r²SCAN+rVV10 gives one In atom on free-standing monolayer 1H-MoS2 with Nb in place of one Mo (at the transition state for passing through) a shortest In-Nb distance of 3.22 Å and a deformation energy of the sheet of 7.45 eV.